cubic Si7C (space group P-43m, cubic); r2SCAN+rVV10; bulk modulus 114 GPa
AuBi2 (space group C2/c); r2SCAN; bulk modulus 46 GPa